We ran DFT-LDA on antipolar orthorhombic (Pbca) HfO2 with Be on 9.38% of the cation sites and compensating vacancies on 4.69% of the O sites (stress-free, one quasi-random Hf29Be3O61 cell) (remark: not checked against measurements) and found that its min(apc, bpc, cpc) is 4.952 angstrom, its intermediate axis length of the pseudocubic unit cell is 5.014 angstrom and its maximum pseudocubic lattice parameter is 5.148 angstrom. When the reaction Si-O + HF → Si-F + H-O of one molecule with one Si-O bond in Zn2SiO4 in the amorphous state (at one 1.63 Å bond picked as typical, with the attacked Si bonded to 4 O, and the leaving O to 1 Si and 2 Zn at angles of 122° and 129° to the bond) is calculated with rev-vdW-DF2 on r2SCAN+rVV10 geometries (remark: barely checked against measurements; a learned potential made the glass; other bonds change too; probably about 0.2 eV too low, to judge by coupled cluster on molecules; the search is unsure in glasses with a metal; a higher saddle may lie on the way), the energy of the activated complex relative to the free gas and the bare glass is 1.50 eV. When an atomic Cl adsorbate on the (0001)-oriented surface of ruthenium metal in No. 194 (unreconstructed, with the A step (close-packed, with a square microfacet), on the vicinal (01-19) surface with terraces 10.5 Å wide on average, between A and B steps in turn, one Cl per 8.1 Å of step, with Cl in the terrace's middle, in an hcp hollow, bonded to 3 Ru of the terrace) is calculated with r2SCAN+rVV10 on rescaled PBEsol geometries (remark: not checked against measurements), the E − E(most stable terrace site) is 0.08 eV. When the reaction O-[C3H9Si]* + Hf(NMe2)4 → O-Hf(NMe2)3* + [C3H9Si]NMe2 (Hf(NMe2)4 = tetrakis(dimethylamido)hafnium) at a full inhibitor layer of (dimethylamino)trimethylsilane (bound by SiMe3(NMe2) + H* → SiC3H9* + C2H7N; 3.0 per nm²) on hydroxylated monoclinic ZrO2(-111), with 4.5 bridging OH per nm² (1.33 nm² cell, gas at 10 Pa) is calculated with transition-state theory on optB88-vdW//r2SCAN+rVV10 (remark: not checked against measurements; from a constrained structure, not a true saddle; the final products' energy is unknown; with estimated vibrations), the log10 of the net turnover frequency in s⁻¹ at 150 °C, neglecting competing reactions is -50.4, the log10 of the net turnover frequency in s⁻¹ at 250 °C, neglecting competing reactions is -42.3 and the log10 of the net turnover frequency in s⁻¹ at 350 °C, neglecting competing reactions is -36.8. We ran RPBE on Al substituting for Ti at the coincidence interface of C54 TiSi2(001) with Ta-terminated WC-type TaN(0001) (one solute atom per 1.38 nm², matched at 7:19 surface cells, rotated by 4.2°, TaN strained by -1.2% and -1.8%, with a the shortest axis and c the longest) (remark: the same calculation in r2SCAN missed its lab check; an idealized interface, with no sites tried inside the TaN; the conductor would break within itself first) and found that its solute-induced change in the work of separation per solute atom in the Rice-Wang model, solute on the TaN side after fracture (negative = embrittling) is -0.14 eV. When Ca-substituted polar orthorhombic HfO2 with Ca on 6.25% of cation sites and 3.12% of the O sites vacant to compensate it (stress-free, one quasi-random Hf30Ca2O62 cell, uniform polarization reversal with oxygen crossing the cation planes, through Pbcm) is calculated with r2SCAN meta-GGA (remark: not checked against measurements), the energy barrier for polarization reversal is 164.2 meV per formula unit, the energy of the switched state referenced to the as-built state, dopants staying on the same sites is 0.0 meV per formula unit and the c-axis spontaneous polarization, half the polarization change on switching is 65.6 μC/cm². When the ferroelectric orthorhombic phase of HfO2 with 25% Zr on cation sites, the dopants filling neighbouring cation layers perpendicular to [100] one after another (stress-free, Hf24Zr8O64 cell) is calculated with r2SCAN meta-GGA, the a is 5.257 angstrom, the lattice constant b is 5.040 angstrom and the unit-cell dimension along the c axis is 5.068 angstrom. We ran r2SCAN meta-GGA on an In atom (with a share of the trapped electrons; neighbours O at 2.02, 2.09 and 2.29 Å; nearest metal Zn at 2.68 Å; 1.43 Å from the defect) at an O vacancy (charge 0; the missing O was bonded to 1 In and 3 Zn; nearest metals In at 1.4 Å, Zn at 1.7 Å, Zn at 2.1 Å, Zn at 2.4 Å and Ga at 3.7 Å) in amorphous InGaZnO4 generated with a cooling rate of 270 K/ps (remark: not checked against measurements; a learned potential made the glass; with the core hole its sign may differ) and found that its In 1s binding energy shift without final-state effects, relative to the In average in the defect-free film is 0.75 eV and its change in the atom's initial-state In 1s binding energy on introducing the defect is 0.65 eV. We ran RPBE on O diffusion along the coincidence interface of Rh(111) with Ta-terminated WC-type TaN(0001) (matched at 16:13 surface cells, rotated by 13.9°, TaN strained by 1.5% and 1.5%) (remark: the same calculation in r2SCAN missed its lab check; an idealized interface) and found that its energy difference between substitutional O and the most stable state of O there is 1.26 eV and its energy of the O interstitial relative to the lowest-energy O configuration there is 0.00 eV. When gaseous Sn(OMe)3 (name: trimethoxotin) is calculated with ωB97M-V without VV10//ωB97X-D3(BJ) (remark: not checked against measurements), the isotropic static electronic polarizability is 14.4 Å³. We ran optB88-vdW//PBE0-D3(BJ) on the gas-phase reaction Sc(acac)3 → Sc(acac)2 + acac (acac: acetylacetonate) (remark: not checked against measurements) and found that its molar enthalpy of reaction at 298 K is 415.6 kJ mol⁻¹. We ran rev-vdW-DF2//r2SCAN+rVV10 on the reaction Al* + 3 F* + C2H6(g) → Al vacancy + AlF2(C2H5)(g) + HF(g) at a top Al atom (originally bonded to 5 F) on amorphous AlF3 (1.39 nm² cell) (remark: r2SCAN+rVV10 missed its lab check on which materials etch; one site of one small amorphous model) and found that its overall reaction energy per atom removed is 5.44 eV.